Within GGA-PBE, AuSbO<sub>4</sub> (C2/c, No. 15) (remark: doubtful) is found to have a formation energy of -0.8 eV per atom. Within MACE-MPA-0 (machine-learned potential), La<sub>4</sub>As<sub>3</sub>N (Pm-3m, No. 221) is found to have a formation energy of -1.3 eV per atom. An Al substitutional on vanadium in a sheet of VSe<sub>2</sub> (under +1.6% of biaxial strain in its plane, 1 in 12) was studied in GGA-PBEsol (remark: not the ground state; doubtful), where its net spin moment of the cell equals 6.583 μB. Within GGA-PBE, a Cd substitutional on Al (site 2 of 3) in MoAl<sub>2</sub> (Cmmm, No. 65) (1 in 36) is found to have a density of states within about 0.4 eV of the Fermi level of 0.680 states/eV per atom.